DFT results

| crystal | space group | case | theory | remark | result |
|---|---|---|---|---|---|
| diamond cubic silicon | Fd-3m | substitutional zinc atom paired with a substitutional arsenic atom, charge 0, spin 1/2, about Cs symmetry, nucleus: Si with 4 Si at 2.35 to 2.36 Å, 3.81 Å from the atom with the most spin, mean of 2 alike, the lower in isotropic coupling's size of 2 such | r2SCAN on HSE06 geometries | the isotropic part lacks core polarization | isotropic part of the ²⁹Si hyperfine tensor -6.79 MHz; b(²⁹Si) (A∥ = a + 2b) -2.42 MHz |
| monolayer 1T-PtSe2 (free-standing) containing OH_Se | - | - | dielectric-dependent range-separated hybrid r2SCAN | such values missed their lab check | E(+/0) - E_VBM 1.22 eV; E_CBM - E(+/0) 1.26 eV; absolute (+1/0) transition level (vacuum level = 0) -5.22 eV; E(0/-) - E_VBM 1.90 eV; E_CBM - E(0/-) 0.57 eV; absolute (0/-1) transition level (vacuum level = 0) -4.54 eV |
| a-InGaZnO (In:Ga:Zn = 2:2:1) | - | O atom (bonded to 2 In and 1 Ga; 2.20 Å from the defect) at interstitial H (charge -1; as H on metal; nearest metals Ga at 1.8 Å, In at 1.9 Å, Ga at 2.8 Å, In at 3.1 Å and In at 3.3 Å) | LAK on r2SCAN geometries | such values missed their lab check; a learned potential made the glass; usually not the lowest form at this charge | ¹⁷O quadrupole coupling constant (C_Q) 4.11 MHz |
| gaseous Ir(MeCp)(C2H4)2 | - | name: bis(ethylene)(methylcyclopentadienyl)iridium | ωB97M-V//ωB97X-D3(BJ) | not checked against measurements | vertical ionization potential 7.44 eV; adiabatic ionization potential 6.85 eV |
| reaction SOCl2(g) + e⁻ → SCl2(g) + O⁻(g) | - | - | B2GP-PLYP-D3(BJ)//ωB97X-D3(BJ) | not checked against measurements | thermochemical threshold Eth(0 K) 2.95 eV |
| SiBr3I(a) → SiBr3(a) + I(a) on the Si-terminated (112) face of the tetragonal polymorph of MoSi2 | - | - | harmonic transition-state theory on r2SCAN+rVV10//rev-vdW-DF2 | the same calculation in rev-vdW-DF2 missed its lab check on barriers; an adsorbate has partly split | log10 of the forward rate constant in s⁻¹ at 200 °C 6.9; log10 of the forward rate constant in s⁻¹ at 300 °C 7.9; log10 of the forward rate constant in s⁻¹ at 400 °C 8.6 |
| Hf2Si2O5N2 (amorphous) | - | reaction Si-N + NH3 → Si-NH2 + H-N of one molecule with one Si-N bond, one typical 1.7 Å Si–N bond, bonded neighbours: 2 O and 2 N for the target Si, 3 Si for the outgoing N, whose back-bonds lie at 122° and 123° to the bond | PBE0-D3(BJ) on r2SCAN+rVV10 geometries | the same calculation in r2SCAN+rVV10 missed its lab check on reaction energies; a learned potential made the glass; other bonds change too; the search is unsure in glasses with a metal; the attacked bond doesn't fully break | reaction energy relative to the gas-phase molecule and the pristine glass (negative = exothermic) 0.82 eV |
| beta-Si3N4 | P63/m | C on Si's site next to interstitial H, charge +1, atom: N with 1 C at 1.37 Å and 2 Si at 1.82 Å, 1.4 Å from the defect | r2SCAN ΔSCF | such values missed their lab check | N 1s BE shift referenced to the same crystallographic site in the pristine host 2.01 eV; ΔEB(N 1s) relative to the perfect-crystal N site average 2.12 eV; initial-state contribution to the N 1s core-level shift relative to the same site in the perfect crystal 2.25 eV; core-hole screening component of the nitrogen 1s XPS chemical shift vs. the same crystallographic site in the defect-free crystal -0.24 eV |